{"compound": "an O vacancy with added N near the interface of amorphous SiO2 on amorphous InGaZnO4", "system": "2.2 Å into the amorphous InGaZnO4 from interface 2", "method": "r2SCAN", "remark": "one site in one model; shallow levels aren't counted; the passivant doesn't stay bonded at the defect; includes a wider rearrangement of the stack; a more oxidized form may be more stable", "stable charge with the Fermi level at the VBM of amorphous InGaZnO4 [e]": 5, "stable charge with the Fermi level at the CBM of amorphous InGaZnO4 [e]": -1}
{"compound": "C_O with added H near the a-HfO2/a-InGaZnO4 interface", "system": "3.7 Å into the amorphous InGaZnO4 from interface 2", "method": "HSE06", "remark": "one site in one model; shallow levels aren't counted; the passivant doesn't stay bonded at the defect; includes a wider rearrangement of the stack; its depth differs with its charge", "stable charge with the Fermi level at the VBM of amorphous InGaZnO4 [e]": 7, "stable charge with the Fermi level at the CBM of amorphous InGaZnO4 [e]": 5}